DFT results

## Sc4Pd15Sn (space group P4/mmm)
r²SCAN results
reflectance at 450 nm: 69 %
reflectance at 550 nm: 58 %
reflectance at 633 nm: 52 %
reflectance at 650 nm: 51 %

## Br4 Cs1 In1 Pb1 (space group I4mm)
r²SCAN+rVV10 results
centre of gravity of the occupied In 5s states with respect to the top of the valence band: -2.90 eV
n(In 5p) per atom summed over filled states: 0.7
n(Br 4p) per atom summed over filled states: 5.5
centre of gravity of the occupied Br 4p states with respect to the top of the valence band: -2.14 eV

## Al3 Hf2 Ni1 (space group R-3m)
r²SCAN results
nearest-neighbour bond length d(Ni–Al): 2.55 Å
nearest-neighbour bond length d(Hf–Al): 2.96 Å

## Fe1 Mg1 O14 P4 V1 (space group P1)
r²SCAN+U results
nearest-neighbour bond length d(P–O): 1.49 Å
nearest-neighbour bond length d(Fe–O): 1.90 Å
nearest-neighbour bond length d(V–O): 1.96 Å
nearest-neighbour bond length d(Mg–O): 1.98 Å